DFT results

| Crystal | Symmetry | Functional | Result |
|---|---|---|---|
| yttrium iridium silicide Y2IrSi3 | P63/mmc | DFT (r2SCAN) | Y 4d electron count per atom (filled states) 2.1; Y 4d-band center vs. EF (occupied states) -2.80 eV; Ir 5d electron count per atom (filled states) 8.2; Ir 5d-band center vs. EF (occupied states) -2.99 eV; Si 3p electron count per atom (filled states) 2.9; Si 3p-band center vs. EF (occupied states) -3.70 eV |
| lithium magnesium iridium oxide Li2MgIrO4 | P2/m | DFT (r2SCAN) | on-site magnetic moment m_Ir 0.46 μ_B |
| intermetallic NbRu2Pt | P4/mmm | DFT (r2SCAN) | average interband contribution to Im(ε) in the 800–2500 nm range 40 |
| YPaV2O8 | I-4m2 | DFT (r2SCAN) | formation enthalpy -3.3 eV/atom |
| intermetallic NiIr5 | Cmmm | DFT (r2SCAN) | density of states at the Fermi level 1.00 per eV per atom |
| Na4HgSe3 | Cc | r2SCAN+rVV10 | shortest Hg–Se bond length 2.56 Å; shortest Na–Se bond length 2.78 Å |
| intermetallic Ni2Rh4IrPt | P4/mmm | DFT (r2SCAN) | ρ × λ (worst axis) 9.71 ×10⁻¹⁶ Ω m²; degree of transport spin polarisation -34 % |
| CeSm2YN4 | P2/m | DFT (r2SCAN) | shortest Ce–N bond length 2.47 Å; shortest Y–N bond length 2.47 Å; shortest Sm–N bond length 2.53 Å |